* HgAlSbTe (R3m): r2SCAN meta-GGA hole mass (harmonic mean over directions) 0.118 m_e
* tetragonal WSiO4 (No. 109): r2SCAN meta-GGA lattice constant a 6.111 Å, lattice constant c 6.044 Å, density 8.120 g/cm³, mean distance to the nearest neighbour 1.786 Å, mean distance from W to its 6 nearest neighbours 2.021 Å